## a-SiO2 (4.1 OH/nm²), reaction O-H* + MoCl5 → O-MoCl4* + HCl at a full inhibitor layer of pivalic acid (bound by tBuCOOH + OH* → C5H9O2* + H2O; 2.8 per nm²), less one molecule per cell,, 1.45 nm² cell, gas at 10 Pa
transition-state theory on r2SCAN+rVV10 results
remark: not checked against measurements; one patch of a glass that a learned potential made; the slab has a lower form; with estimated vibrations
base-10 logarithm of the per-site net rate in s⁻¹ at 250 °C, assuming no competing reactions: -0.8
base-10 logarithm of the per-site net rate in s⁻¹ at 400 °C, assuming no competing reactions: -0.7
base-10 logarithm of the per-site net rate in s⁻¹ at 550 °C, assuming no competing reactions: -0.7

## a-Si3N4 with 4.3 NH2/nm² and 4.3 NH/nm², reaction [C2H3O2]* + Ru(PhEt)(Et-chd) → [C2H3O2]Ru(PhEt)* + Et-chd (Ru(PhEt)(Et-chd) = (1-ethyl-1,4-cyclohexadiene)(ethylbenzene)ruthenium) at a full inhibitor layer of acetic acid (bound by AcOH + NH2* → C2H3O2* + NH3; 4.3 per nm²), 1.16 nm² cell, gas at 10 Pa
transition-state theory on rev-vdW-DF2//r2SCAN+rVV10 results
remark: not checked against measurements; crowded by its periodic images; from a constrained structure, not a true saddle; its edge-sharing tetrahedra may be unusually reactive; one patch of a glass that a learned potential made; the products lie above the transition state; the slab has a lower form; with estimated vibrations
base-10 logarithm of the per-site net rate in s⁻¹ at 150 °C, assuming no competing reactions: -21.3
base-10 logarithm of the per-site net rate in s⁻¹ at 250 °C, assuming no competing reactions: -17.2
base-10 logarithm of the per-site net rate in s⁻¹ at 350 °C, assuming no competing reactions: -14.4

## amorphous Al2O3 with 7.2 OH per nm², reaction Ru(tmm)(CO)3 → Ru(tmm)(CO)2* + CO (Ru(tmm)(CO)3 = tricarbonyl(trimethylenemethane)ruthenium) at a full inhibitor layer of acetic acid (bound by AcOH + OH* → C2H3O2* + H2O; 5.4 per nm²), less one molecule per cell,, 1.11 nm² cell, gas at 10 Pa
transition-state theory on HSE06-D3(BJ)//r2SCAN+rVV10 results
remark: not checked against measurements; from a constrained structure, not a true saddle; one patch of a glass that a learned potential made; the final products' energy is unknown; the reference layer relaxed to a lower form; the slab has a lower form; with estimated vibrations
base-10 logarithm of the per-site net rate in s⁻¹ at 150 °C, assuming no competing reactions: -34.4
base-10 logarithm of the per-site net rate in s⁻¹ at 250 °C, assuming no competing reactions: -27.9
base-10 logarithm of the per-site net rate in s⁻¹ at 350 °C, assuming no competing reactions: -23.4

## bare (0001) face of ruthenium, reaction MoO2Cl2 → MoO2Cl* + Cl* at a full inhibitor layer of (dimethylamino)trimethylsilane (bound by SiMe3(NMe2) → SiC5H14N* + ½ H2; 1.9 per nm²), less one molecule per cell,, 1.57 nm² cell, gas at 10 Pa
transition-state theory on rev-vdW-DF2//r2SCAN+rVV10 results
remark: not checked against measurements; an upper limit; with estimated vibrations
base-10 logarithm of the per-site net rate in s⁻¹ at 250 °C, assuming no competing reactions: 4.2
base-10 logarithm of the per-site net rate in s⁻¹ at 400 °C, assuming no competing reactions: 4.2
base-10 logarithm of the per-site net rate in s⁻¹ at 550 °C, assuming no competing reactions: 4.1

## a-HfO2 (6.7 OH/nm²), reaction O-H* + Hf(MeCp)2Me(OMe) → O-Hf(MeCp)2(OMe)* + CH4 (Hf(MeCp)2Me(OMe) = methoxo(methyl)bis(methylcyclopentadienyl)hafnium) at a full inhibitor layer of butylphosphonic acid (bound by BuPO3H2 + OH* → PC4H10O3* + H2O; 3.3 per nm²), 1.19 nm² cell, gas at 10 Pa
transition-state theory on r2SCAN+rVV10 results
remark: not checked against measurements; a spectator ligand has slipped on or left its metal; an unconfirmed saddle; one patch of a glass that a learned potential made; the separated products may be too high; with estimated vibrations
base-10 logarithm of the per-site net rate in s⁻¹ at 150 °C, assuming no competing reactions: -24.8
base-10 logarithm of the per-site net rate in s⁻¹ at 250 °C, assuming no competing reactions: -21.0
base-10 logarithm of the per-site net rate in s⁻¹ at 350 °C, assuming no competing reactions: -18.4

## bare TiN(100), reaction Ru(tmm)(CO)3 → C7H5O3Ru* + H* (by C-H scission, with the H going to the surface's N; Ru(tmm)(CO)3 = tricarbonyl(trimethylenemethane)ruthenium), 1.16 nm² cell, gas at 10 Pa
transition-state theory on r2SCAN+rVV10 results
remark: this method missed its lab check on sticking probabilities; the product can fall back, so it assumes a further step that takes 1 s; with estimated vibrations
base-10 logarithm of the per-site net rate in s⁻¹ at 150 °C, assuming no competing reactions: -20.0
base-10 logarithm of the per-site net rate in s⁻¹ at 250 °C, assuming no competing reactions: -17.2
base-10 logarithm of the per-site net rate in s⁻¹ at 350 °C, assuming no competing reactions: -16.9
base-10 logarithm of the per-site net rate in s⁻¹ at 450 °C, assuming no competing reactions: -16.7

## bare (110) face of tungsten, reaction Hf(NMe2)4 → Hf(NMe2)3* + NMe2* (Hf(NMe2)4 = tetrakis(dimethylamido)hafnium) at a full inhibitor layer of HCOOH (bound by HCOOH → CHO2* + ½ H2; 7.4 per nm²), 1.48 nm² cell, gas at 10 Pa
transition-state theory on optB88-vdW//r2SCAN+rVV10 results
remark: not checked against measurements; from a constrained structure, not a true saddle; the final products' energy is unknown; the inhibitors move aside, over an unknown barrier; with estimated vibrations
base-10 logarithm of the per-site net rate in s⁻¹ at 150 °C, assuming no competing reactions: -36.5
base-10 logarithm of the per-site net rate in s⁻¹ at 250 °C, assuming no competing reactions: -30.9
base-10 logarithm of the per-site net rate in s⁻¹ at 350 °C, assuming no competing reactions: -27.0